Computed values

Crystal  Space group  Case  Functional  Remark  Formation energy [eV per atom]
In2GaS3  P-3m1, #164  -  GGA-PBEsol  -  -0.47
SnGeSe4  -  nanosheet  PBE+D3  doubtful: it includes the strain energy of another functional's geometry  -0.15
W2Ta2Se7Te  P3m1, #156  -  GGA-PBE  doubtful: it includes the strain energy of another functional's geometry  -0.61
Ca2ZrTiO6  Fm-3m, #225  -  GGA-PBEsol  -  -3.18
MgSiN2  R-3m, #166  -  LDA  -  -1.32
VOF  Pnma  -  GGA-PBEsol  doubtful: it includes the strain energy of another functional's geometry  -2.41
double perovskite Lu2CoMnO6  -  -  PBE+U  -  -2.91
SrSnSe3  Pnma, #62  -  GGA-PBE  -  -0.93
In6Se5S  Cm, #8  -  MACE-MPA-0+D3(BJ) (machine-learned potential)  -  -0.52
ZnHfO3  R3c  -  MACE-MPA-0 (machine-learned potential)  doubtful  -2.80
Cu4SeTe3  P-6m2, #187  -  GGA-PBEsol  -  -0.02
LiCuSn2  P-3m1, #164  -  LDA  doubtful: it includes the strain energy of another functional's geometry  -0.14